We ran GGA-PBEsol on ThAu [Cmcm] (+1.5% biaxial strain in the (001) plane) and found that its average DOS within approximately ±0.2 eV of the Fermi level is 1.051 states/eV per atom, its mean magnitude of the group velocity on the Fermi surface is 3.446 10⁵ m/s, its strain energy is 3.703 meV atom⁻¹ and its average in-plane stress (tensile positive) is 1.575 GPa.
We ran GGA-PBEsol on the iron cobalt boride Fe₃CoB₄ [Pm] (+2% uniaxial strain along [001]) and found that its average DOS within approximately ±0.2 eV of the Fermi level is 0.680 states/eV per atom, its spin polarization ratio near the Fermi energy is -71.52 %, its maximum local spin moment is 1.255 μ_B, its strain energy is 2.084 meV atom⁻¹ and its tension-positive uniaxial stress is 4.581 GPa.
When Au₄Li intermetallic [R-3m] (-1.5% biaxial strain in the (0001) plane) is calculated with GGA-PBE, the average DOS within approximately ±0.2 eV of the Fermi level is 0.274 states/eV per atom, the strain energy is 3.245 meV atom⁻¹ and the average in-plane stress (tensile positive) is -2.025 GPa.
When Co₂PtPdNi₄ intermetallic [Pmmm] is calculated with GGA-PBEsol, the average DOS within approximately ±0.2 eV of the Fermi level is 1.448 states/eV per atom, the spin polarization ratio near the Fermi energy is -76.02 % and the maximum local spin moment is 1.785 μ_B.
We ran PBE+D3(BJ) on WNbS₂Te₂ [P3m1] (+0.8% uniaxial strain along [1-100]) and found that its average DOS within approximately ±0.2 eV of the Fermi level is 0.636 states/eV per atom, its strain energy is 0.535 meV atom⁻¹ and its tension-positive uniaxial stress is 1.152 GPa.
When the cobalt silver carbide CoAgC₂ [Amm2] is calculated with GGA-PBE, the average DOS within approximately ±0.2 eV of the Fermi level is 0.534 states/eV per atom and the mean magnitude of the group velocity on the Fermi surface is 2.776 10⁵ m/s.
We ran GGA-PBE on TaSiCSn [Pmm2] and found that its average DOS within approximately ±0.2 eV of the Fermi level is 0.541 states/eV per atom and its mean magnitude of the group velocity on the Fermi surface is 3.711 10⁵ m/s.
When the barium palladium mercury oxide Ba₂PdHgO₄ [P4/mmm] is calculated with GGA-PBEsol (remark: doubtful), the average DOS within approximately ±0.2 eV of the Fermi level is 0.259 states/eV per atom.